Simulation summary

Compound  System  Method  Remark  ΔE_seg from a substitutional site in bulk CuAl2 (negative = attractive) [eV]
Ag substituting for Al at the coincidence interface of Al-terminated θ-CuAl2(001) with two sheets of graphene  most open Al site substituted, 1 solute/1.08 nm², supercell of 3:20 surface cells, relative rotation 15°, strain in graphene 3.5% and -0.4%  r²SCAN+rVV10  not checked against measurements; an idealized interface, with no sites tried inside the graphene  -0.26